Simulation summary

shorted thin-film capacitor of wurtzite-structured Al0.67Sc0.33N(0001) with Ti-terminated TiN(111) as top and bottom electrodes, 8 cation planes thick, ordered alloy with zigzag chains of the rarer cation, rock-salt TiN strained to fit the film, abrupt single-domain model, with Mo in place of the metal of the electrode's first plane at its top interface, polarized toward the top interface, at the interface that the polarization points away from by r²SCAN+rVV10 (remark: not checked against measurements; the electrode is strained by up to 5.6%) → number of contacts per unit area between film N and electrode Ti atoms 25.3 per nm², min. contact length (film N to electrode Ti) 2.22 angstrom, mean contact distance between the film's nitrogen and the electrode's titanium atoms 2.29 angstrom, number of contacts per unit area between film Al and electrode Ti atoms 14.5 per nm², min. contact length (film Al to electrode Ti) 2.62 angstrom, mean contact distance between the film's aluminum and the electrode's titanium atoms 2.86 angstrom